First-principles data

optB88-vdW//rev-vdW-DF2 gives surface decomposition of CH3NH2* to CH2NH2* + H* on the Si termination of Mo3Si(110) (remark: not checked against measurements) a reaction energy relative to isolated adsorbed species, without coadsorbate interactions of 0.49 eV.

optB88-vdW//r2SCAN+rVV10 gives the reaction O-H* + Ru(EtCp)2 → O-Ru(EtCp)* + EtCpH (Ru(EtCp)2 = bis(ethylcyclopentadienyl)ruthenium) at a full inhibitor layer of aniline (bound by aniline + OH* → C6H6N* + H2O; 2.3 per nm²) on hydroxylated monoclinic ZrO2 (-111) surface with a bridging OH density of 4.5 nm⁻² (supercell area of 1.33 nm²) (remark: not checked against measurements) a ΔE_rxn (separated reactants → separated products) of 1.10 eV.

rev-vdW-DF2 predicts that CH3NH_ads → CH2NH_ads + H_ads on silicon-terminated tetragonal WSi2(112) (remark: not checked against measurements) has a reaction energy relative to isolated adsorbed species, without coadsorbate interactions of 0.21 eV.

rev-vdW-DF2//r2SCAN+rVV10 predicts that the etch step *Al + *NH2 + HI(g) → *Al-I + NH3(g) (HI turning NH2 into NH3) on slab of AlN(0001) with NH3 on one quarter of the topmost Al atoms and NH2 on all the others (in-plane cell area of 1.00 nm²) (remark: not checked against measurements; the polar slab has an unscreened field) has a reaction energy ΔE at the most favourable site found (isolated reactants to isolated products) of -0.34 eV and an energy of reaction from infinitely separated reactants to surface-bound products prior to desorption of -0.27 eV.

r2SCAN+rVV10//rev-vdW-DF2 predicts that the reaction SiBrI* → SiI* + Br* on Si-terminated hexagonal MoSi2(10-11) (remark: not checked against measurements; the surface itself rearranges) has a reaction energy relative to isolated adsorbed species, without coadsorbate interactions of -0.61 eV.

rev-vdW-DF2 gives the reaction SiHCl2* → SiHCl* + Cl* on Ir(111) (remark: not checked against measurements) a reaction energy relative to isolated adsorbed species, without coadsorbate interactions of -0.45 eV.

RPBE//rev-vdW-DF2 predicts that the reaction EtCpH* → (EtCp)* + H* on Si-terminated NiSi2(111) (EtCpH: 1-ethylcyclopentadiene) (remark: not checked against measurements) has a reaction energy relative to isolated adsorbed species, without coadsorbate interactions of 0.07 eV.

r2SCAN+rVV10 predicts that the reaction [C5H7O2]* + Mo(CO)6 → [C5H7O2]Mo(CO)5* + CO at a full inhibitor layer of acetylacetone (enol) (bound by Hacac + NH2* → C5H7O2* + NH3; 3.4 per nm²), less one molecule per cell, on a-Si3N4 with an areal density of 4.3 per nm² for NH2 and 4.3 per nm² for NH (supercell area of 1.16 nm²) (remark: not checked against measurements; its edge-sharing tetrahedra may be unusually reactive; one patch of a glass that a learned potential made; the slab has a lower form) has an energy change of reaction from isolated reactants to adsorbed products of -0.08 eV and a ΔE_rxn (separated reactants → separated products) of 0.08 eV.